[r2SCAN+rVV10] initially clean α-MoO3(010) surface after adsorption of 3.1 HBr molecules per nm², A = 1.29 nm² per surface cell (remark: a rebuilt layer, which a real surface needn't reach; the slab may be too thin): shift of the vacuum level from the unmodified surface, relative to the potential deep in the slab = -0.39 eV